Computed values

When the reaction SiCl₂N(CH₃)₂(a) → SiClN(CH₃)₂(a) + Cl(a) on δ-Ni₂Si(100), Ni termination, b < a < c axis convention is calculated with harmonic transition-state theory on optB88-vdW//rev-vdW-DF2 (remark: the same calculation in rev-vdW-DF2 missed its lab check on barriers), the log10 of the forward rate constant in s⁻¹ (200 °C) is 9.1, the log10 of the forward rate constant in s⁻¹ (300 °C) is 9.7, the log10 of the forward rate constant in s⁻¹ (400 °C) is 10.2 and the log10 of the backward rate constant in s⁻¹ (300 °C, per site at unit coverages) is 8.9.
When the oxidation of the Si-Si bond in the silicon cluster model Si(OH)₃-SiH₃ by H₂O₂ in aqueous solution (additional explicit waters: none, etchant: 1 mol/L, oxidation mechanism: stepwise) is calculated with PBE0-D3(BJ)/SMD//B3LYP-D4 (remark: this method missed its lab check), the Gibbs energy of the reactant complex relative to the separated reactants (25 °C) is 18.5 kJ/mol, the Gibbs energy of the first transition state relative to the separated reactants (Si-O forms and H transfer, 25 °C) is 121.3 kJ/mol, the Gibbs energy of the intermediate relative to the separated reactants (adduct, 25 °C) is 77.2 kJ/mol, the Gibbs energy of the second transition state relative to the separated reactants (Si-O forms, Si-Si breaks, O-O breaks and H transfer, 25 °C) is 89.9 kJ/mol and the Gibbs energy of the product complex relative to the separated reactants (25 °C) is -515.4 kJ/mol.
When the perovskite modification of CaTiO₃ ((111) film at +2% biaxial strain, space group Pc) is calculated with HSE06 on r²SCAN+rVV10 geometries (remark: not checked against measurements), the calculated band gap is 4.10 eV.
We ran optB88-vdW//rev-vdW-DF2 on SiCl2OCH(CH2N(CH3)2)(CH3) adsorbed on Ni/Si-terminated NiSi(010) (axes b < a < c) (remark: the same calculation in rev-vdW-DF2 missed its lab check; the surface itself rearranges) and found that its formation energy (against CH4(g), NH3(g), H2O(g), SiH4(g), HCl(g) and H2(g)) is -0.38 eV.
We ran transition-state theory on optB88-vdW//r²SCAN+rVV10 on Mo(CO)6 adsorbed on a full inhibitor layer of CF3COOH (bound by CF3COOH + NH2* → C2O2F3* + NH3; 3.4 per nm²) on non-crystalline Si₃N₄ with 4.3 surface NH₂ and 4.3 surface NH per square nanometer (surface cell area 1.16 nm², p = 10 Pa) (remark: not checked against measurements; one patch of a glass that a learned potential made; the slab has a lower form; with estimated vibrations) and found that its log10 of the equilibrium fractional coverage by the intact molecule, ignoring reactions (250 °C) is -5.8.
We ran hybrid DFT (HSE06) on Mo on Si's site in 4H-SiC (P63mc) (on the quasi-cubic site of Si, net spin 2 μB at charge 0 and 3 μB at charge -1) (remark: the spin is unsure) and found that its mass-weighted displacement ΔQ between the charge states (0/-1) is 0.62 amu^½ Å and its largest displacement of an atom between the charge states (0/-1) is 0.04 Å.
We ran ωB97M-V/SMD//B3LYP-D4 on the second transition state in the aqueous oxidation of the Si-Si bond of SiH(OH)-SiH2 in the ring SiH(OH)(SiH2)4 (a cluster model of amorphous silicon) by peracetic acid (3 further explicit waters, etchant at 1 mol/L, multistep oxidation; at this point: Si-O forms, Si-Si breaks and O-O breaks) and found that its Si-Si Wiberg bond order (bond to the leaving group) is 0.78, its intrinsic atomic orbital charge on the central Si is 0.86 e and its intrinsic atomic orbital charge on the leaving Si is 0.16 e.
When CH3C(C)C(CH2)CH3 adsorbed on Ru(0001) is calculated with RPBE//rev-vdW-DF2 (remark: the same calculation in rev-vdW-DF2 missed its lab check), the formation energy (against CH4(g) and H2(g)) is 6.05 eV.
When vapor-phase SiH₂ insertion into a bond of Nb(CH₃)₃Cl₂ producing Nb(SiH₂CH₃)(CH₃)₂Cl₂ is calculated with PW6B95-D3(BJ)//ωB97X-D3(BJ) (remark: the same calculation in ωB97M-V missed its lab check on transition metals' reaction enthalpies), the reaction enthalpy at 298 K is -247.4 kJ/mol.
When an O atom (bonded to 2 In and 1 Ga; 3.00 Å from the defect) at an O vacancy holding one H (charge -1; as H on metal; the missing O was bonded to 1 In and 2 Ga; nearest metals Ga at 1.8 Å, In at 2.0 Å, Ga at 2.7 Å, Ga at 3.0 Å and Ga at 3.5 Å) in a-InGaO (In:Ga = 3:1) is calculated with LAK on r²SCAN geometries (remark: such values missed their lab check; a learned potential made the glass; it may ionize in a larger cell; metals trap two of the electrons, and in HSE06 such forms are almost never as stable as charge +1; the sign means little, as η is near 1), the quadrupole coupling C_Q of ¹⁷O is 2.83 MHz.
When the reaction Al(CH3)2Cl* → Al(CH3)2* + Cl* on Al-terminated θ-CuAl2(001) precovered with 6.8 CH3 per nm² (periodic surface cell of 1.46 square nanometres) is calculated with rev-vdW-DF2 (remark: this method missed its lab check on clean surfaces' barriers; the surface itself rearranges; the layer rearranges into a higher form than its reference, and a lower one may exist; the saddle is mainly another motion than the bond's breaking; it binds differently on the clean surface), the energy of the transition state less that on the clean surface, both relative to the gas is 1.29 eV.
We ran hybrid DFT (HSE06) on N(C) in cubic C (carbon) (Fd-3m) (charge 0, spin 1/2, about C3v symmetry, nucleus: C with 4 C at 1.53 to 1.55 Å, 2.35 Å from the atom with the most spin, mean of 3 alike) and found that its principal ¹³C hyperfine value (smallest in size) is 32.8 MHz, its principal ¹³C hyperfine value (middle in size) is 33.1 MHz, its principal ¹³C hyperfine value (largest in size) is 42.1 MHz and its core-polarization part of the isotropic ¹³C hyperfine coupling is -2.23 MHz.